Computed values

Crystal; Case; Functional; Remark; Result
Si(100)-(2×1) slab fully H-capped at the dimers, one H per dimer atom; "etch step (*Si)2SiH2 + H(g) → (*Si)SiH3 + *Si• (H• breaking the Si-Si back bond; once the site has reacted with 1 H2), 1.18 nm² cell"; HSE06-D3(BJ)//r2SCAN+rVV10 with a CCSD(T) cluster correction; not checked against measurements; reaction energy from the separated reactants to the product -1.02 eV
the reaction AlH* → Al* + H* on Ru(0001); -; RPBE//rev-vdW-DF2; this method puts whole depositions too far uphill; energy of reaction with all species adsorbed separately -0.17 eV
Zr2Al2O7 glass; reaction Al-O + H2O → Al-OH + H-O of one molecule with one Al-O bond, at one 2.08 Å bond picked as typical, with the attacked Al bonded to 5 O, and the leaving O to 2 Al and 2 Zr at angles of 91°, 94° and 109° to the bond; r2SCAN+rVV10; "this method missed its lab check on reaction energies; a learned potential made the glass; other bonds change too; the search is unsure in glasses with a metal"; reaction energy relative to the gas-phase molecule and the pristine glass (negative = exothermic) 0.60 eV
CH2NH2* → CH2NH* + H* on the Si-terminated NiSi2(111) surface; -; optB88-vdW//rev-vdW-DF2; not checked against measurements; energy of reaction with all species adsorbed separately 0.08 eV